compound	symmetry	case	functional	calculated band gap [eV]
Nb4SnSe8	F-43m	(001) surface, 5.3 Å film	TASK	0.00
AuCuPd₅Sn	Amm2	-	DFT-HSE06	0.00
AsFrLi₂	Pmmn	(010) surface plane, 14.1 Å film	DFT-HSE06	1.10
ScZrZn3	Cmcm	(010) surface, 12.7 Å film	DFT-PBEsol	0.00
AuCaSb	-	slab model of the (101̄0) surface, about 8 Å thick	DFT-HSE06	0.64
Al₆CoCu₂Ru	P3m1	-	DFT-r2SCAN	0.00
NaLiTe	P4/nmm	(100) surface, 6.7 Å film	DFT-PBEsol	1.64
Al₆Co₄Cu₄IrPt	Fmm2	-	DFT-PBEsol	0.00
BaGe₂Pd	R3̄m	(101̄0) surface plane, 12.4 Å film	DFT-HSE06	0.00
IrNb₈	I4/mmm	(100) surface plane, 9.7 Å film	r2SCAN+SOC	0.00
BeCN2	-	(100) film, about 9 Å thick (on the ordered crystal's own axes), with Ge for the outermost C	DFT-HSE06	1.41
Al₂CuSe₄	I4̄2m	(101) surface plane, 14.3 Å film	DFT-PBEsol	0.00